## BaSrTeBr2 [P2/m]
PBEsol+D3(BJ) results
formation energy: -2.14 eV per atom

## Sr3CaO4 (strontium calcium oxide) [No. 221]
rSCAN results
formation energy: -3.04 eV per atom

## Ta2BeNb3 [R-3m]
WC results
remark: doubtful: it includes the strain energy of another functional's geometry
formation energy: 0.15 eV per atom

## CuY2ScN (copper yttrium scandium nitride) [No. 123]
r2SCAN+D3(BJ)-ATM results
formation energy: -0.86 eV per atom

## Ca-Ti-Pt-Sn compound CaTiPt2Sn [No. 119]
LDA results
formation energy: -0.82 eV per atom

## Mo4S2Se5Te [No. 156]
HSE06 results
remark: doubtful: it includes the strain energy of another functional's geometry
formation energy: -0.43 eV per atom

## Ag2AlGaS2Te2 [No. 1]
r²SCAN results
formation energy: -0.56 eV per atom

## Sc-Rh-Zn compound ScRhZn2 [No. 139]
PBEsol results
formation energy: -0.58 eV per atom

## Mg-Pt-Pd-Ga compound Mg3Pt2PdGa3 [No. 189]
r2SCAN+SOC results
formation energy: -0.67 eV per atom

## MgSnF6 [R-3]
r²SCAN results
formation energy: -2.79 eV per atom

## InBr3 (indium bromide) [No. 12]
rVV10 results
formation energy: -1.09 eV per atom
expt.: formation enthalpy -97.2 kcal/mol, or -1.05 eV/atom (298 K)

## Ca-Zn-Sn compound Ca3ZnSn2 [No. 123]
PBEsol results
formation energy: -0.54 eV per atom

## Mn-Co-Tl compound Mn2Co3Tl [No. 65]
rev-vdW-DF2 results
remark: doubtful: it includes the strain energy of another functional's geometry
formation energy: 0.31 eV per atom

## Mg2BiAsO6 [No. 63]
mBEEF results
formation energy: -2.13 eV per atom

## BaLaCu2Sb2 [P-3m1]
r²SCAN results
formation energy: -0.88 eV per atom

## La2Ag2ZnHgGa4 [No. 21]
GAM results
formation energy: -0.24 eV per atom

## KLuTe2 (potassium lutetium telluride) [No. 166]
HSE06 results
remark: doubtful: it includes the strain energy of another functional's geometry
formation energy: -1.55 eV per atom

## Cs4HCl2Br [No. 10]
r2SCAN+D4 results
formation energy: -1.73 eV per atom

## Na2SnCl5F [No. 8]
LDA results
remark: doubtful: it includes the strain energy of another functional's geometry
formation energy: -1.69 eV per atom

## Co2RhAl3 [Cmmm]
HSE06 results
formation energy: -0.73 eV per atom

## Ti3Nb3Si4 (titanium niobium silicide) [No. 38]
HSE06 results
remark: doubtful: it includes the strain energy of another functional's geometry
formation energy: -0.85 eV per atom

## AuGeTe4 [No. 12]
rev-vdW-DF2 results
formation energy: -0.03 eV per atom

## Ca3Sn2PbSe6 [C2/m]
MS-PBEl results
formation energy: -1.24 eV per atom

## SrPdF6 (strontium palladium fluoride) [No. 166]
PET-MAD-S 1.6+D3(BJ) (machine-learned potential) results
formation energy: -2.60 eV per atom

## ZrMoSe2Te2 [No. 156]
HSE06 results
remark: doubtful: it includes the strain energy of another functional's geometry
formation energy: -0.69 eV per atom

## LaZrPO6 [No. 149]
LDA results
formation energy: -3.26 eV per atom

## V6ZnSb (vanadium zinc antimonide) [No. 200]
WC results
remark: doubtful: it includes the strain energy of another functional's geometry
formation energy: -0.05 eV per atom

## BaSr8As6 (barium strontium arsenide) [No. 148]
PBEsol results
formation energy: -1.10 eV per atom

## Mg-In compound Mg7In [No. 187]
BEEF-vdW results
formation energy: -0.02 eV per atom

## Lu4SiGe3O14 [No. 166]
WC results
remark: doubtful: it includes the strain energy of another functional's geometry
formation energy: -2.81 eV per atom

## Ag2ZnGeS4 [No. 7]
HSE06 results
remark: doubtful: it includes the strain energy of another functional's geometry
formation energy: -0.50 eV per atom
expt.: Ag2ZnGeS4 (phase not stated): formation enthalpy -449.2 kJ/mol (298.15 K, from equilibrium with GeS, GeS2 and ZnS, extrapolated from about 500 K, EMF of galvanic cells)

## CdGa2O4 (cadmium gallium oxide) [No. 111]
LDA results
formation energy: -1.80 eV per atom
expt.: CdGa2O4 (Fd-3m): formation enthalpy -1355 kJ/mol, or -2.0064 eV/atom (298 K)